Simulation summary

At the optB88-vdW//r2SCAN+rVV10 level, the reaction O-H* + MoO2Cl2 → O-MoO2Cl* + HCl at a full inhibitor layer of butylphosphonic acid (bound by BuPO3H2 + OH* → PC4H10O3* + H2O; 5.4 per nm²), less one molecule per cell, on a-Al₂O₃ with a surface OH coverage of 7.2 per nm² (1.11 nm² cell) (remark: not checked against measurements; one patch of a glass that a learned potential made; the reference layer relaxed to a lower form; the slab has a lower form) shows a reaction energy from the separated reactants to the adsorbed products of -0.29 eV and an energy of the separated products relative to the separated reactants of -0.87 eV. According to r2SCAN+rVV10//rev-vdW-DF2, the reaction NO* → N* + O* on Ni-terminated δ-Ni2Si(100) (axes b < a < c) (remark: not checked against measurements) has an energy of reaction with all species adsorbed separately of -1.70 eV. According to r2SCAN+rVV10//rev-vdW-DF2, the reaction C6H6* → cyclo[CCHCHCHCHCH]* + H* on Si-terminated tetragonal MoSi2(112) (remark: not checked against measurements) has an energy of reaction with all species adsorbed separately of -0.42 eV. At the rev-vdW-DF2//r2SCAN+rVV10 level, the reaction Cl* + H* → HCl(g) (recombinative desorption) at two neighbouring top atoms (C-Cl and C-H) on 4H-SiC(0001̄), otherwise H-terminated (0.98 nm² cell) (remark: not checked against measurements) shows a reaction energy to the separated products of 3.61 eV. According to optB88-vdW//rev-vdW-DF2, the reaction Cu(cod)* + O* → Cu(cyclo[CH2CH2CHCHCH2CHCHCH])* + OH* on Cu(111) (cod: 1,5-cyclooctadiene) (remark: this method puts whole depositions too far uphill) has an energy of reaction with all species adsorbed separately of 0.33 eV. At the rev-vdW-DF2 level, the reaction RuH(PF2)(PF3)* → Ru(PF2)(PF3)* + H* on Ru(0001) (remark: this method puts whole depositions too far uphill) shows an energy of reaction with all species adsorbed separately of -0.20 eV. At the r2SCAN+rVV10 level, the reaction Si-C + NH3 → Si-NH2 + H-C of one molecule with one Si-C bond in amorphous SiBCN with 8% H (modelled as Si28B24N54C8H10) (at one 1.88 Å bond picked as typical, with the attacked Si bonded to 3 N and 1 C, and the leaving C to 1 B and 3 Si at angles of 77°, 99° and 115° to the bond) (remark: this method missed its lab check on reaction energies; the glass is a bond-switching model; this glass's gap and easiest reactions may be those of defects; counted from a lower form of the glass) shows a ΔE_r with respect to the isolated gas molecule and the empty glass host (exothermic if < 0) of -0.07 eV. According to RPBE//r2SCAN+rVV10, the etch step HBr(g) → Br (on 1 Ga) + H (on 1 O) (HBr splitting its H-Br bond, starting over Zn and O) on amorphous InGaZnO₄ surface with 6.9 OH nm⁻² (1.16 nm² cell) (remark: not checked against measurements; one patch of a glass that a learned potential made; the surface is metastable, as it has a lower form) has an energy of the product relative to the separated reactants of -0.46 eV. At the rev-vdW-DF2//r2SCAN+rVV10 level, the reaction AlMe3 → AlMe2* + Me* (AlMe3 = trimethylaluminium) on a-HfO₂ with a surface OH coverage of 6.7 per nm² (1.19 nm² cell) (remark: not checked against measurements; one patch of a glass that a learned potential made) shows a reaction energy from the separated reactants to the adsorbed products of -1.40 eV. According to rev-vdW-DF2, the surface reaction CH₂NH₂_ads → CH₂_ads + NH₂_ads on Al₃Ta(110), Al termination (remark: not checked against measurements) has an energy of reaction with all species adsorbed separately of -0.66 eV. According to PBE0-D3(BJ) on r2SCAN+rVV10 geometries, the reaction Si-O + NH3 → Si-NH2 + H-O of one molecule with one Si-O bond in amorphous Al2SiO5 (at one 1.57 Å bond picked for a low transition state, with the attacked Si bonded to 4 O, and the leaving O to 1 Si and 1 Al at an angle of 147° to the bond) (remark: the same calculation in r2SCAN+rVV10 missed its lab check on reaction energies; a learned potential made the glass; other bonds change too; the search is unsure in glasses with a metal; the attacked bond doesn't fully break) has a ΔE_r with respect to the isolated gas molecule and the empty glass host (exothermic if < 0) of 0.10 eV. According to optB88-vdW//rev-vdW-DF2, the reaction Rh(acac)3* + H* → Rh(acac)2* + Hacac* on Si-terminated MnP-type RhSi(011) (axes b < a < c) (Hacac: acetylacetone (enol), acac: acetylacetonate) (remark: this method puts whole depositions too far uphill) has an energy of reaction with all species adsorbed separately of -2.79 eV. According to RPBE//rev-vdW-DF2, the reaction CH₂CHCCH₂* + O* → CH₂CHCCH* + OH* on the Ir(211) surface (remark: not checked against measurements) has an energy of reaction with all species adsorbed separately of 0.08 eV. According to optB88-vdW//rev-vdW-DF2, the reaction Ti(C2H5)F3* → Ti(C2H4)F3* + H* on Al-terminated Al3Ti(110) (remark: this method puts whole depositions too far uphill) has an energy of reaction with all species adsorbed separately of 0.44 eV. According to r2SCAN on r2SCAN+rVV10 geometries, the reaction Si-CH3 + HCl → Si-Cl + CH4 of one molecule with one Si-CH3 bond in porous OSG (SiCOH) with CH3/Si = 2/3 (Si₂₇C₁₈O₄₅H₅₄ cell) (at one 1.83 Å bond picked as typical, with the attacked Si bonded to 3 O and 1 C, and the leaving C to 3 H and 1 Si at angles of 110°, 110° and 112° to the bond) (remark: the same calculation in r2SCAN+rVV10 missed its lab check on reaction energies; the glass is a bond-switching model) has a ΔE_rxn (vs. free molecule + empty glass, by-product removed to the gas phase, negative = favourable) of -1.02 eV. According to RPBE//rev-vdW-DF2, breakdown of CH₂CC(C)CHCHC already adsorbed on Ni/Si-terminated NiSi(111) into CH₂CCCHCHC* and adsorbed C (remark: not checked against measurements; the surface itself rearranges) has an energy of reaction with all species adsorbed separately of 0.30 eV.